Computed values

## monoclinic Cd2S3TeZn2 in Pm
HSE06 hybrid DFT results
theoretical largest gap near E_F: 1.650 eV
theoretical ε(lowest unoccupied) − ε(highest occupied): 1.650 eV